{"formula": "ScHf4NbSi4 (210)", "sg": "P4/m", "xc": "r2SCAN", "E_vac − E_F [eV]": 3.86}
{"formula": "Ba2Bi2O2Te3", "sg": "C2/m", "case": "start: r²SCAN", "xc": "G0W0 from r2SCAN", "smallest direct quasiparticle gap from G0W0 on top of r2SCAN [eV]": 1.97, "energy of the minimum direct gap above E_g in r²SCAN-based G₀W₀ [eV]": 0.05}
{"formula": "K2NiF4-type Sr2CrO4 (001)", "xc": "r2SCAN", "specific surface energy [J/m²]": 0.70}
{"formula": "HfTi3O8", "sg": "P2/c", "xc": "r2SCAN+DMFT at 600 K", "fractional character of one magnetic ion type at the poorer band-gap edge from DMFT [%]": 0.00}
{"formula": "LiAlSeS", "sg": "Pmm2", "xc": "r2SCAN+rVV10", "average volume per atom [Å³/atom]": 20.9}
{"formula": "Mn5(TeO3)4Cl2", "sg": "P2_1/c", "xc": "r2SCAN+U+rVV10", "density [g/cm3]": 4.88, "energy relative to competing phases [meV per atom]": -18}
{"formula": "TaFePd6", "sg": "P4/mmm", "case": "(112) surface", "xc": "r2SCAN", "E_vac − E_F [eV]": 4.85}
{"formula": "Cu2ZrSn (11-20)", "sg": "P6_3/mmc", "xc": "r2SCAN", "E_vac − E_F [eV]": 4.63}